Formula; Symmetry; Functional; Remark; Direction-averaged hole mass mh (harmonic mean) [m_e]
orthorhombic Zn2PtO4; Cmmm, #65; DFT-LDA; doubtful; 1.014
tetragonal Ag2CdSiS4; I-42m, #121; r²SCAN+SOC; -; 0.978